First-principles data

- Ba7Cu8AuSi16O48 (P1): DFT-HSE06 (remark: the magnetic order is undecided) maximum atomic magnetic moment μ_max 0.74 μB, spontaneous magnetization 0.01 T
- Ba2Ce4Ru11 (P-3m1, No. 164): DFT-r2SCAN (remark: the magnetic order is undecided) maximum atomic magnetic moment μ_max 0.26 μB, spontaneous magnetization 0.02 T, unsigned degree of spin polarisation at E_F 12 %, energetic preference for ferromagnetism over the lowest-lying alternative ordering 0.0 meV per magnetic atom
- NaLiSr4Co16Al12Si4 (P4mm, No. 99): DFT-r2SCAN maximum atomic magnetic moment μ_max 0.65 μB, spontaneous magnetization 0.00 T, unsigned degree of spin polarisation at E_F 1 %
- BiRuO4 (P21/c, No. 14): DFT-r2SCAN maximum atomic magnetic moment μ_max 1.26 μB, spontaneous magnetization 0.00 T, energetic preference for ferromagnetism over the lowest-lying alternative ordering -162 meV per magnetic atom
- Rb2MgAlGe2 (Pmma): DFT-r2SCAN maximum atomic magnetic moment μ_max 0.06 μB, spontaneous magnetization 0.02 T, unsigned degree of spin polarisation at E_F 56 %
- Cu2ReCl6 (P21/c, No. 14): r²SCAN+rVV10 maximum atomic magnetic moment μ_max 1.72 μB, spontaneous magnetization 0.00 T, energetic preference for ferromagnetism over the lowest-lying alternative ordering -20.8 meV per magnetic atom
- Ba7Al2Bi (Cmc21, No. 36): DFT-r2SCAN maximum atomic magnetic moment μ_max 0.28 μB, spontaneous magnetization 0.00 T, energetic preference for ferromagnetism over the lowest-lying alternative ordering -8 meV per magnetic atom
- Mn2Co3Pt7 (P-3m1, No. 164): DFT-r2SCAN maximum atomic magnetic moment μ_max 3.97 μB, spontaneous magnetization 1.06 T, unsigned degree of spin polarisation at E_F 16 %, energetic preference for ferromagnetism over the lowest-lying alternative ordering 10 meV per magnetic atom